Calculated properties

Crystal  Space group  System  Functional  Wavenumber of the lowest-lying optical phonon at the Brillouin zone centre (negative if imaginary) [1/cm]
hexagonal YPbPI2  P-6m2, no. 187  -  PET-OMAD-S+D3(BJ) (machine-learned potential)  -117.2
monoclinic ordered AlP0.5As0.5  Cm, no. 8  -  PET-OMat-S+D3(BJ) (machine-learned potential)  69.83
trigonal platinum(IV) sulfide (PtS2)  P-3m1, no. 164  +1% uniaxial strain along [1-100]  PBE+D3(BJ)  291.8
SnSi3  P3m1  +3.6% uniaxial strain along [1-100]  r2SCAN  74.50